DFT results

| formula | method | dTS(Br-Si), breaking bond [angstrom] | rigid-slab imaginary frequency at the first-order saddle point, given as a positive number [cm-1] | transition-state net Bader charge of the adsorbate [e] | ZPE correction to the forward barrier [eV] |
|---|---|---|---|---|---|
| elementary step SiBrI* → SiI* + Br* on the Si-terminated (210) surface of HfSi (cell with b < c < a) | rev-vdW-DF2 | 3.18 | 77 | -0.84 | -0.01 |